Calculations on a sheet of MoSSe (Pnnm, No. 58) (thickness of 2 layers) with HSE06+D3 yield a cleaving energy of 0.4 J m⁻².